DFT results

We ran HSE06 hybrid DFT on Mg2Cd2TeSe3 (space group C2) and found that its computed bandgap is 2.38 eV.

When YFeAl4 intermetallic (space group P21/m) is calculated with r2SCAN meta-GGA, the density ρ is 4.02 g/cc, the signed distance to the hull of all other phases (positive above) is 98 meV per atom, the atomisation energy per atom is 4.20 eV atom⁻¹ and the Fermi-level density of states is 0.33 per eV per atom.